Calculated properties

Ge channel with an a-Ti₀.₈Zr₀.₂O₂ dielectric by r2SCAN with hybrid band edges (remark: a learned potential made the glass; this method failed its lab check) => conduction-band offset ΔE_c (Ti₀.₈Zr₀.₂O₂ relative to Ge) 1.219 eV, valence-band offset ΔE_v (hole barrier) 2.943 eV
ErSi on BP(110) by r2SCAN with HSE06 band edges (remark: this method failed a lab check: a barrier's change between two contacts on one III–V crystal; this method failed a lab check: a barrier's change between two nitrides or other such compounds on Si or Ge; 4f levels left out) => Schottky barrier Φ_n 1.37 eV, Schottky barrier Φ_p 0.58 eV
zinc blende-structured BAs(110) covered by Sb(0001) by r2SCAN+rVV10 with HSE06 band edges => Schottky barrier Φ_n 1.33 eV
HfN deposited on CdTe(001) by r2SCAN with HSE06 band edges (remark: this method failed a lab check: a barrier's change between two contacts on one III–V crystal; this method failed a lab check: a barrier's change between two nitrides or other such compounds on Si or Ge) => Schottky barrier Φ_n 0.36 eV, Schottky barrier Φ_p 0.88 eV
orthorhombic perovskite-structured SrHfO₃(001) covered by CuAu(101) by r2SCAN+rVV10 with HSE06 band edges => Schottky barrier Φ_n 2.47 eV
AlGaAs₂ channel with an a-Sc₀.₇Ba₀.₃O₀.₈₂N₀.₃₅ dielectric by r2SCAN with hybrid band edges (remark: a learned potential made the glass; this method failed its lab check) => conduction-band offset ΔE_c (Sc₀.₇Ba₀.₃O₀.₈₂N₀.₃₅ relative to AlGaAs₂) 0.566 eV, valence-band offset ΔE_v (hole barrier) 1.17 eV
TiSi₂(001) (Fddd) contact on BaSiF₆(112̄0) (R3̄m) by r2SCAN+rVV10 with HSE06 band edges (remark: this method failed a lab check: a barrier's change between two metals on one substrate) => Schottky barrier Φ_n 3.14 eV, Schottky barrier Φ_p 7.17 eV
YB₂(112̄0) (P6/mmm) contact on Se(101̄0) (P3₁21) by r2SCAN+rVV10 with HSE06 band edges (remark: this method failed a lab check: a barrier's change between two metals on one substrate) => Schottky barrier Φ_n 0.89 eV, Schottky barrier Φ_p 0.69 eV